Calculated properties

Mn2CrTaO6 [R3, rhombohedral] was studied in PBE+U, where its E_form equals -2.55 eV per atom.
Within HSE06, Cs2NbSBr5 [I4mm] is found to have an E_form of -1.47 eV per atom.
Within r2SCAN, Cr4FeGaSi2 [I4/mcm, tetragonal] is found to have an E_form of -0.16 eV per atom.
BeCr12GeO21 [R-3, rhombohedral] was studied in r²SCAN+U, where its E_form equals -2.32 eV per atom.
Ca3Al2N4 [C2/c, monoclinic] was studied in r2SCAN, where its E_form equals -1.33 eV per atom.
Within r2SCAN, ZnFe4N5 [I-4, tetragonal] is found to have an E_form of -0.08 eV per atom.
Within r2SCAN, LiU6Be2 [P6/mmm, hexagonal] is found to have an E_form of 0.05 eV per atom.
SrNi2P2 [I4/mmm] was studied in r2SCAN, where its E_form equals -0.87 eV per atom.